Within the study of doping limits (r²SCAN+rVV10, against HSE06's band edges), SrGa2Se4 [Cccm] is found to have a p-type dopability limit above the valence band edge of 0.25 eV, an n-type doping limit (E_CBM − EF) of 0.18 eV and a larger of the n-type and p-type doping limits of 0.25 eV. MgDyCsSe3 [Cmcm] was studied in the study of doping limits (r²SCAN+rVV10, against HSE06's band edges), where its p-type dopability limit above the valence band edge equals 0.12 eV and its n-type doping limit (E_CBM − EF) equals 0.19 eV. Within the study of doping limits (r²SCAN, against HSE06's band edges), TiSi17N24 [Pm] is found to have a p-type dopability limit above the valence band edge of 0.11 eV and an n-type doping limit (E_CBM − EF) of -0.15 eV. Within the study of doping limits (r²SCAN, against HSE06's band edges), HgAg2GeS4 [I-42m] is found to have a p-type dopability limit above the valence band edge of 0.38 eV and an n-type doping limit (E_CBM − EF) of 0.10 eV. chalcopyrite SnMgAs2 was studied in the study of doping limits (r²SCAN+rVV10, against HSE06's band edges), where its p-type dopability limit above the valence band edge equals 0.36 eV and its n-type doping limit (E_CBM − EF) equals -0.20 eV. Within the study of doping limits (r²SCAN, against HSE06's band edges), BP [P63mc] is found to have a p-type dopability limit above the valence band edge of -0.92 eV, an n-type doping limit (E_CBM − EF) of -0.72 eV and a larger of the n-type and p-type doping limits of -0.72 eV. Within the study of doping limits (r²SCAN, against HSE06's band edges), chalcopyrite SnZnAs2 is found to have a p-type dopability limit above the valence band edge of -0.25 eV and an n-type doping limit (E_CBM − EF) of -0.40 eV. Within the study of doping limits (r²SCAN+rVV10, against HSE06's band edges), In3Au2AgO6 [C2/m] is found to have a p-type dopability limit above the valence band edge of -0.77 eV and an n-type doping limit (E_CBM − EF) of 0.03 eV. Within the study of doping limits (r²SCAN, against HSE06's band edges), Li5Rb27Si32 [P1] is found to have a p-type dopability limit above the valence band edge of 0.66 eV, an n-type doping limit (E_CBM − EF) of 0.85 eV and a lesser of the p-type doping limit above EV and the n-type doping limit below EC of 0.66 eV. AlGaMg4Na2Te8 [P1] was studied in the study of doping limits (r²SCAN+rVV10, against HSE06's band edges), where its p-type dopability limit above the valence band edge equals 1.11 eV, its n-type doping limit (E_CBM − EF) equals 0.94 eV and its lesser of the p-type doping limit above EV and the n-type doping limit below EC equals 0.94 eV. Al29In6P36H3 [P3m1] was studied in the study of doping limits (r²SCAN, against HSE06's band edges), where its p-type dopability limit above the valence band edge equals 1.18 eV, its n-type doping limit (E_CBM − EF) equals 0.77 eV and its lesser of the p-type doping limit above EV and the n-type doping limit below EC equals 0.77 eV. Within the study of doping limits (r²SCAN, against HSE06's band edges), BaLiAs [P63/mmc] is found to have a p-type dopability limit above the valence band edge of -0.41 eV and an n-type doping limit (E_CBM − EF) of -0.25 eV.